* LaY$_{2}$ScO$_{6}$ (P3m1): WC formation energy from the elements -3.70 eV atom⁻¹
* In$_{5}$AlP$_{6}$ (P$\bar{4}$m2), -1.2% strain applied along the [001] axis: WC direction-averaged hole mass m$_{h}$ (harmonic mean) 0.150 m₀
* TiWGe (P$\bar{6}$2m), -0.5% (11$\bar{2}$0) biaxial strain: MACE-MPA-0 (machine-learned potential) volume per atom 15.7 A^3/atom
* fluorite-type strontium fluoride, +1.6% (110) biaxial strain: MACE-MPA-0 (machine-learned potential) elastic strain energy 3.041 meV/atom, average in-plane normal stress (+ tensile, − compressive) 1.754 GPa
* zinc blende gallium(III) arsenide, +3% [110]/[001] shear strain: PBEsol min. optical phonon freq. at Γ (imag. as negative) 258.9 1/cm
* AlSbO4 (P63mc): PBEsol volume per atom 23.7 A^3/atom
* Ti$_{2}$Fe$_{4}$SnC (P4/mmm), at 12 GPa: PBEsol unit-cell parameter a 3.915 Å, unit-cell edge length c 5.697 Å, calculated density 8.553 g/cm³, mean nearest-neighbor separation 2.381 Å, d$_{min}$(Sn–first shell) 2.509 Å, largest Sn–ligand distance in the first coordination shell 2.849 Å
* Mn$_{20}$Ni$_{3}$C$_{6}$ (R3m): PBE largest single-site spin moment (m$_{max}$) 2.920 μB